1. hafnium titanium chromium nitride (HfTi4Cr2N7) in R3m, no. 160: GGA-PBEsol (remark: doubtful: it includes the strain energy of another functional's geometry) E_f -1.5 eV per atom
2. HgZn5S4Se2 in Cm, no. 8, +1.5% equibiaxial strain in (001): GGA-PBE hole eff. mass (directional harmonic avg.) 0.339 mₑ, energy relative to the unstrained structure 3.737 meV per atom, mean biaxial stress (tension positive) 1.755 GPa
3. Al2PBr in R-3m, no. 166, under an applied pressure of 0.5 GPa: PET-OMat-S (machine-learned potential) V/N 21 Å³ per atom
4. half-Heusler YNiBi: GGA-PBE G_H 48.82 GPa, VRH-averaged elastic modulus E 121.7 GPa, c11 162.3 GPa, c12 38.67 GPa, c44 41.66 GPa
5. indium sulfide (InS) in P63/mmc, no. 194: PBE+D3(BJ) compression modulus 30 GPa
6. FeNiCdZn intermetallic in Pmm2, no. 25, -2.4% equibiaxial strain in (001): GGA-PBE magnetic moment 0.7 μB per atom
7. rubidium manganese selenide (Rb2MnSe2) in Ibam, no. 72, +2.4% equibiaxial strain in (100): GGA-PBE largest atomic spin magnetic moment 4.194 Bohr magnetons, energy relative to the unstrained structure 3.837 meV per atom, mean biaxial stress (tension positive) 0.715 GPa
8. scandium cadmium tin oxide (Sc2Cd3SnO8) in Cm, no. 8: SevenNet-0+D3(BJ) (machine-learned potential) G_H 23.12 GPa, VRH-averaged elastic modulus E 64.31 GPa, Poisson's ratio (Voigt–Reuss–Hill average) 0.391, aggregate compressional wave velocity V_P 4.762 km/s, polycrystalline transverse sound velocity 2.018 km/s, Θ_D (elastic) 281.3 K
9. wurtzite MgTe, +1.2% equibiaxial strain in (0001): PBE0@PBE computed band-gap energy 3.8 eV; vs experiment: unstrained MgTe (β, wurtzite, P63mc): band gap 3.49 eV (direct)
10. Ni3Si in Pm-3m: r2SCAN meta-GGA V/N 10 Å³ per atom
11. lanthanum lutetium silicide (La2Lu2Si3) in P-6m2, no. 187, under an applied pressure of 1.5 GPa: PET-OMat-S (machine-learned potential) V/N 30 Å³ per atom
12. Al4S3Se3 in P2/m, no. 10, uniaxial strain ε = +0.75% along [100]: HSE06@PBE computed band-gap energy 1.2 eV
13. GeI2, ultrathin sheet: HSE06 hybrid DFT ionization potential 6.5 eV
14. Ta3Cu intermetallic in Pm-3m, no. 221: PW91 computed band-gap energy 0.0 eV
15. HfPtSSe3 in P3m1, no. 156: r2SCAN+D3(BJ) computed min. direct gap 1.269 eV
16. cesium rubidium zirconium chloride (CsRbZrCl6) in F-43m, no. 216, uniaxial strain ε = -1.6% along [110]: GGA-PBE V/N 33 Å³ per atom